With rev-vdW-DF2, we obtain for Ti(N(CH3)2)2Cl2 adsorbed on Al-terminated γ-TiAl(110) precovered with 3.7 CH3CH(CH2)CH3 per nm² (surface cell area 1.37 nm²) (remark: the surface itself rearranges; may include a further rebuilding of the surface) a maximum Ti–N bond distance in the adsorbate of 1.88 Å, a maximum C–N bond distance in the adsorbate of 1.46 Å and a maximum Ti–Cl bond distance in the adsorbate of 2.27 Å. With rev-vdW-DF2, we obtain for Ti(N(CH3)2)3Cp adsorbed on Si-terminated C54-TiSi2(111) precovered with 7.7 CH3 per nm² (surface cell area 1.82 nm²) a maximum Ti–N bond distance in the adsorbate of 1.96 Å, a maximum C–N bond distance in the adsorbate of 1.46 Å, a maximum Ti–C bond distance in the adsorbate of 2.45 Å and a longest carbon-carbon bond length in the adsorbate of 1.42 Å.